DFT results

With DFT (PBE), we obtain for a neutral Sc interstitial in NaBa6Sc (P-6m2) (24-atom cell) a DOS within ~0.4 eV of EF of 1.828 states/eV per atom.

Calculations on Heusler InAu2Lu with DFT (PBE) yield a DOS within ~0.4 eV of EF of 0.370 states/eV per atom.

Calculations on a silver dopant on a copper site in tetragonal LaCuGa3 intermetallic (I4mm) (1 in 5) with r2SCAN+rVV10 yield a DOS within ~0.4 eV of EF of 0.292 states/eV per atom.

With DFT (r2SCAN), we obtain for Ni substituting for Rh in Ru3RhAl4 (Im-3m) (1 in 4) a DOS within ~0.4 eV of EF of 0.615 states/eV per atom.

Calculations on a neutral beryllium vacancy (12-fold site) in monoclinic Be12Ti intermetallic (C2/m) (26-atom cell) with DFT (LDA) yield a DOS within ~0.4 eV of EF of 0.225 states/eV per atom.

Calculations on a neutral native platinum interstitial in orthorhombic PtNi3Si4 (platinum nickel silicide) (Pmc21) (32-atom cell) with AM05 yield a DOS within ~0.4 eV of EF of 0.292 states/eV per atom.

With DFT (LDA), we obtain for a neutral nitrogen vacancy (next to 2 Mo and 4 Ti) in monoclinic Ti4MoN5 (titanium molybdenum nitride) (C2/m) (30-atom cell) a DOS within ~0.4 eV of EF of 0.404 states/eV per atom.

Calculations on Pt substituting for Co in fluorite-type CoSi2 (Fm-3m) (1 in 8) with r2SCAN+rVV10 yield a DOS within ~0.4 eV of EF of 0.276 states/eV per atom.

With DFT (PBE), we obtain for monoclinic ZrTiSi4 (zirconium titanium silicide) (C2/m) a DOS within ~0.4 eV of EF of 0.271 states/eV per atom.

With DFT (PBE), we obtain for a cadmium dopant on an aluminum site (site 2 of 4) in trigonal IrAl intermetallic (P3m1) (under -3% of biaxial strain in the (0001) plane, 1 in 16) a DOS within ~0.4 eV of EF of 0.553 states/eV per atom.

With optB88-vdW, we obtain for a tantalum dopant on a molybdenum site in hexagonal TiMoSe4 (titanium molybdenum selenide) (P-6m2) (1 in 4) a DOS within ~0.4 eV of EF of 0.443 states/eV per atom.

Calculations on rhombohedral TlSbPBr (R3m) with DFT (PBE) yield a DOS within ~0.4 eV of EF of 0.124 states/eV per atom.